Simulation summary

formula	symmetry	system	functional	remark	result
near-interface P_C–H complex in the SiO2/4H-SiC(11-20) system	-	site 2.1 Å into 4H-SiC from slab interface 1	HISS	one site in one model; not checked against measurements	binding energy of H relative to a free H atom (positive if bound), charge state 0 before and after binding 2.53 eV; binding energy of H relative to a free H atom (positive if bound), charge state -1 before and after binding 0.78 eV; H binding energy Eb (free-atom reference, positive if bound, EF at 4H-SiC midgap) 2.53 eV; energy cost of removing the bound H as a free atom with EF at the conduction band edge of 4H-SiC 1.60 eV
rutile germanium oxide	P42/mnm	Co substitutional on Ge, total magnetic moment 2 μB for q = -1 and 3 μB for q = -2, metastable configuration at q = -1	DD-r2SCAN	a lower electronic state was found	ε(2-/1-) − Ev 3.01 eV; Ec − ε(2-/1-) 1.99 eV
a-InGaO (In:Ga = 1:5)	-	O atom (bonded to 3 Ga at 1.83 to 1.91 Å) (the higher in coupling of 2 such), quenched structure 7, no defects	r2SCAN	such values missed their lab check; a learned potential made the glass	electric quadrupole coupling constant C_Q of the O-17 nucleus 5.20 MHz; EFG asymmetry parameter η 0.34
wurtzite GaN	P63mc	Li on Ga's site next to Mg on Ga's site, net spin 2 μB at charge -1 and 1 μB at charge -2	r2SCAN	the pair isn't bound at some charges; such values missed their lab check	reorganization energy in charge state -1, from the optimized geometry of charge state -2 0.20 eV; mean number of phonons emitted (Huang–Rhys factor) on relaxing in charge state -1 from the charge -2 geometry 3.5; effective vibrational energy ħΩ of the charge -1 state along the -1/-2 configuration coordinate 30 meV; reorganization energy in charge state -2, from the optimized geometry of charge state -1 0.25 eV; mean number of phonons emitted (Huang–Rhys factor) on relaxing in charge state -2 from the charge -1 geometry 4.2; effective vibrational energy ħΩ of the charge -2 state along the -1/-2 configuration coordinate 40 meV
a-InZnO (In:Zn = 1:5)	-	O atom (bonded to 4 Zn; 2.79 Å from the defect) at interstitial H (charge -1; as H on metal; nearest metals Zn at 1.6 Å, Zn at 1.9 Å, Zn at 2.1 Å, Zn at 3.0 Å and Zn at 3.1 Å)	LAK on r2SCAN geometries	such values missed their lab check; a learned potential made the glass; usually not the lowest form at this charge; the sign means little, as η is near 1	electric quadrupole coupling constant C_Q of the O-17 nucleus 1.57 MHz
NH2/H-terminated AlN(10-10) (one NH2 on each surface Al, one H on each surface N)	-	band of the free N-H stretch of hydrogen-bonded NH2 bonded to Al (one mode per cell) at the reacting site before the step N-H* + N-Hf(NH2)3* → (N)2Hf(NH2)2* + NH3 (earlier: HfCl4 binds at N-H and loses Cl as HCl, then NH3 replaces the grafted group's Cl with NH2, releasing HCl (three times)), simulation cell of 0.9 nm²	r2SCAN+rVV10	-	wave number (harmonic) 3579 cm⁻¹; harmonic wavenumber with deuterium substituted for hydrogen 2624 cm⁻¹
Pd2Si	P-62m	Al migration by the interstitial mechanism	PBEsol on r2SCAN geometries	not checked against measurements; a lower path may be missing	migration energy along [001] 3.48 eV; upper bound on the migration barrier for three-dimensional diffusion 3.75 eV; formation energy of the highest transition state for Al migration, referenced to bulk Al 2.89 eV
initially bare Al(110), then modified (added O: 4.4 per nm²)	-	recoil ejection of O from the surface, kick along the outward normal to the O atom, which has 2 O-Al bonds to the surface and is outermost, 0.90 nm² cell at 0 K, one trajectory after a recoil of 10.63 eV	r2SCAN molecular dynamics	-	magnetization integrated over the atomic spheres of the O at 62.41 fs 1.25 μ_B; magnetization integrated over the atomic spheres of the O at 79.08 fs 1.29 μ_B; magnetization integrated over the atomic spheres of the O at 100.08 fs 1.33 μ_B
monoclinic zirconium oxide	P21/c	N–Ga complex (N_O–Ga_Zr), charge -1, spin 1/2, on the O site with 3 Zr at a mean 2.09 Å, about C1 symmetry, nucleus: O with 4 Zr at 2.13 to 2.30 Å, 3.06 Å from the atom with the most spin	HSE06	this charge is never the stable one	¹⁷O A-tensor eigenvalue of smallest magnitude -2.37 MHz; principal component of A(¹⁷O) with the second-largest magnitude -2.41 MHz; ¹⁷O principal hyperfine coupling constant (largest in magnitude) -8.34 MHz; core-polarisation term of the isotropic ¹⁷O HFCC 1.37 MHz
a-InZnO (In:Zn = 1:2)	-	Zn atom (bonded to 4 O; 3.83 Å from the defect) at an O vacancy with two H 4.3 Å away (charge 0; as two H on metals; the missing O was bonded to 4 In; the metals nearest to the vacant site are In at 2.2 Å, In at 2.7 Å, In at 2.7 Å, In at 2.9 Å and Zn at 3.0 Å)	LAK on r2SCAN geometries	such values missed their lab check; a learned potential made the glass; includes a lasting rearrangement of the glass; the sign means little, as η is near 1	C_Q(⁶⁷Zn) 14.2 MHz
aqueous cleavage of the Si-Si bond of SiF2-Si on an edge of a ten-atom cage cut from silicon and capped with H, as on a (100) face (a cluster model of silicon) by acid hydrolysis with H3O⁺	-	microsolvated by 3 extra waters, 1 mol/L etchant, associative route	ωB97M-V/C-PCM//B3LYP-D4	this method missed its lab check; in ωB97M-V/SMD it lies below a neighboring minimum, so is no barrier from that side; probably too high, as the hydronium must stay beside the bond	G(TS2) − G(separated reactants) for H transfer at 25 °C 101.1 kJ mol⁻¹; Gibbs free energy change at 25 °C from the separated reactants to transition state 4 (H-transfer step) 142.8 kJ mol⁻¹
fluorine at a Σ7 (321)[-111] symmetrical tilt grain boundary in face-centered cubic iridium	-	GB solute coverage = 1.21 atoms nm⁻²	PBEsol	the same calculation in r2SCAN missed its lab check	segregation energy at the most stable site, relative to the most stable site in bulk Ir (negative = bound) -1.64 eV
diamond (carbon)	-	C–Al complex (C_i–Al_C), charge -2, spin 1/2, about Cs symmetry, nucleus: Al with 5 C at 1.80 to 2.04 Å, part of the defect, 2.4 Å from the atom with the most spin	PBEsol on HSE06 geometries	the isotropic part lacks core polarization	isotropic hyperfine parameter a for ²⁷Al 1.90 MHz; ²⁷Al anisotropic hyperfine constant b (A∥ = a + 2b) 0.81 MHz
β-carborundum	-	Ni interstitial defect, charge state +1, 1 unpaired electron, free-carrier scattering neglected, defect concentration 1 × 10²⁰ cm⁻³	PBEsol (partly with r2SCAN force constants) + T-matrix and Boltzmann transport	the same calculation in r2SCAN missed its lab check on dopants that give free carriers; the defect's scattering is probably a little low; leaves out scattering by the defect's spin or reorientation; sensitive to a small gap between the defect's levels	avg. phonon-defect scattering rate (ΔIFC only, f = 2 THz) 0.17 ns⁻¹; avg. phonon-defect scattering rate (ΔIFC only, f = 3 THz) 1.1 ns⁻¹; avg. phonon-defect scattering rate (ΔIFC only, f = 4 THz) 4.8 ns⁻¹; avg. phonon-defect scattering rate (ΔIFC only, f = 6 THz) 100 ns⁻¹; avg. phonon-defect scattering rate (ΔIFC only, f = 8 THz) 83 ns⁻¹; avg. phonon-defect scattering rate (ΔIFC only, f = 12 THz) 98 ns⁻¹
monoclinic hafnium dioxide	-	Sr substitutional on Hf, charge -1, spin 1/2, about C1 symmetry, nucleus: Sr with 7 O at 2.28 to 2.48 Å, part of the defect, 2.38 Å from the atom with the most spin	DD-PBE0 on HSE06 geometries	this charge is never the stable one	⁸⁷Sr quadrupolar coupling constant CQ 78.2 MHz; Voronoi spin population of the atom 0.018 electrons
a-InZnO (In:Zn = 5:1)	-	In atom (bonded to 5 O at 2.05 to 2.20 Å), quenched structure 5, no defects	r2SCAN	such values missed their lab check, which had only other elements; a learned potential made the glass	indium-115 quadrupolar coupling C_Q 336 MHz; EFG asymmetry parameter η 0.37
gaseous Ti(OMe)3	-	name: trimethoxotitanium	binary-encounter-Bethe (BEB) theory on G0W0 levels//ωB97X-D3(BJ)	not checked against measurements	total electron impact ionisation cross-section at 8 eV 0.0602 Å²; total electron impact ionisation cross-section at 10 eV 0.206 Å²; total electron impact ionisation cross-section at 12 eV 1.05 Å²; total electron impact ionisation cross-section at 15 eV 2.70 Å²; total electron impact ionisation cross-section at 20 eV 6.67 Å²; total electron impact ionisation cross-section at 30 eV 12.4 Å²
molybdenum mononitride	Pnma	Au substitutional on Mo	optB86b-vdW on r2SCAN geometries	not checked against measurements; the perfect host can distort, which makes this less sure	dissolution energy of Au with elemental bulk Au and Mo as reference states 4.84 eV
single Zr atom adsorbed on monolayer 1T-ZrS2	-	-	r2SCAN+rVV10	this method missed its lab check on barriers; may depend on the cell and k-mesh; assumes that the spin changes freely along the path	hopping diffusion barrier E_hop along the lowest-barrier direction 1.036 eV
GeH4 adsorbed on silicon (100)-(2×1) with one NH2 and one H on every dimer, the NH2 groups lined up on the same side of the row	-	adsorbed without dissociation, 0.85/nm²	HSE06-D3//r2SCAN+rVV10	not checked against measurements	Ead (negative values indicate attraction to the surface) -0.28 eV
gaseous InCl(NH3)	-	name: amminechloroindium	binary-encounter-Bethe (BEB) theory on Hartree-Fock orbitals with an ωB97M-V threshold	this method missed its lab check	σ_max (total electron-impact ionization) 10.8 Å²
x = 1.75 composition of a-SiOₓ modeled by Si40O70	-	reaction Si-O + H2 → Si-H + H-O of one molecule with one Si-O bond, final state, r(Si–O) = 1.63 Å before reaction, one bond chosen for a low product energy, attacked SiO_4, leaving OSi_2, angle to the bond 139°	r2SCAN+rVV10	the glass is a bond-switching model	separation between the Si under attack and the departing O 3.27 Å; r(Si_attacked–H_mol) for the molecule's attacking atom 1.45 Å; internuclear distance r between the attacking and transferred H atoms of the molecule 2.87 Å; distance between the leaving O and the transferred H 0.97 Å
reaction of In(OH)F(H2O)–OIn(OH)2(H2O) (model compound for In2O3) with HF and the H3O⁺ ion that cleaves the In–O linkage in water	-	microsolvated by 3 additional H2O, c(preassociated etchant) = 1 mol/L, entering ligand first adds to the metal center	ωB97M-V/SMD//B3LYP-D4	this method missed its lab check; includes the metal's uptake of water; the metal may hold too few waters; forms with a further bridge, which can be much lower, were left out	ΔG of the reactant complex vs. separated reactants (25 °C) -141.5 kJ mol⁻¹; ΔG of TS1 for In-F bond formation at 25 °C with respect to the separate reactants -115.0 kJ mol⁻¹; ΔG(INT) relative to isolated reactants (bond unbroken, new metal-bound group other than H₂O, T = 25 °C) -157.9 kJ mol⁻¹; free energy of the product complex with respect to the isolated reactants at 25 °C -122.6 kJ mol⁻¹
gas-phase dissociative electron attachment e⁻ + LaEt2(OH) → LaEt(OH) + C2H5⁻	-	-	r2SCAN-D4//ωB97X-D3(BJ)	not checked against measurements	reaction threshold energy from thermochemistry at 0 K 2.72 eV